Computed values

compound	symmetry	theory	volume [Å³/atom]
intermetallic Ba₃Au₂In₇	R-3m	DFT-r2SCAN	28.4
MnZrF6	C2/m	r²SCAN+U+rVV10	13.8
NS₂Y₄	R-3m	DFT-r2SCAN	21.1
CuS₂Se₃Y₆	C2/m	DFT-r2SCAN	23.0
TlLaHgTe3	Cmcm	r²SCAN+rVV10	34.3
BaMnSiSe4	P21/m	r²SCAN+rVV10	26.4
intermetallic Ag₆InAl	P4/mmm	DFT-r2SCAN	17.5
RuIr₂Te₆ (ruthenium iridium telluride)	C2/m	DFT-r2SCAN	24.0
intermetallic TaPd₂Pt	I4/mmm	DFT-r2SCAN	15.3
BaTi₈O₁₆ (barium titanium oxide)	I-4	r²SCAN+U	12.3
RbLiCmO₃	Cmcm	DFT-r2SCAN	16.1
As₂BaFeO₈	C2	r²SCAN+U	14.1
Rb2SrCdI6	R-3	r²SCAN+rVV10	43.9
MgNiPt₂Ti₂Zn₂	P-4m2	DFT-r2SCAN	14.5
Sc₂PaMoO₈ (scandium protactinium molybdenum oxide)	Cmmm	DFT-r2SCAN	12.6
RbBa₂CrCl₈ (rubidium barium chromium chloride)	P-1	r²SCAN+U+rVV10	28.0